Within HSE06-D3(BJ)//r2SCAN+rVV10 with a ωB97M-V cluster correction, the etch step (*Ge)2(*SiF)SiF + HF(g) → (*Ge)(*SiF)SiF2 + *GeH (HF breaking the Si-Ge back bond; Ge in place of two of the site's Si neighbours) on silicon (100) surface in the 2×1 reconstruction with one fluorine atom at each end of every dimer (1.18 nm² surface cell) (remark: not checked against measurements) is found to have an adsorption energy before reaction (negative if bound) of -0.34 eV and a reaction energy (from the separated reactants to the product) of -0.61 eV.
Within HSE06-D3(BJ)//r2SCAN+rVV10 with a ωB97M-V cluster correction, the etch step (*O)3Si(OCH3) + HF(g) → (*O)3SiF + CH3OH(g) (HF replacing OCH3) on α-cristobalite SiO2(101) surface with 4.9 single silanols/nm² (1.63 nm² surface cell) (remark: not checked against measurements) is found to have an adsorption energy before reaction (negative if bound) of -0.68 eV, a reaction energy (from the separated reactants to the separated products) of -0.25 eV, a reaction energy (from the separated reactants to the adsorbed products, before desorption) of -0.86 eV and a desorption energy of the gaseous product of 0.61 eV.